r²SCAN+U gives rhombohedral Sr6Ni5O15 (R32) a V/N of 12.4 Å³ per atom. r2SCAN gives hexagonal Y2ZrB6 (P6/mmm) a V/N of 11.5 Å³ per atom. r²SCAN+rVV10 predicts that monoclinic Cs2Te2S (Cc) has a V/N of 40.3 Å³ per atom. r2SCAN predicts that tetragonal ordered BeSe0.5S0.5 (P-4m2) has a V/N of 15.8 Å³ per atom. r2SCAN predicts that triclinic HfB2O5 (P-1) has a V/N of 10.5 Å³ per atom. HSE06 predicts that trigonal NaGa3N3H (P3m1) has a V/N of 11.7 Å³ per atom. r2SCAN gives cubic Pa3Rh3Sb4 (I-43d) a V/N of 22.2 Å³ per atom. r²SCAN+U gives monoclinic LaCu2O4 (C2/m) a V/N of 13.2 Å³ per atom.